r²SCAN predicts that La5AgTi2O7S5 (Pnma) has a number of 4d electrons per silver atom in filled states of 9.8, a mean energy of the filled silver 4d states measured from the valence band edge of -3.24 eV, a number of 5d electrons per lanthanum atom in filled states of 1.4, a mean energy of the filled lanthanum 5d states measured from the valence band edge of -3.12 eV, a number of 4f electrons per lanthanum atom in filled states of 0.2 and a mean energy of the filled lanthanum 4f states measured from the valence band edge of -2.12 eV.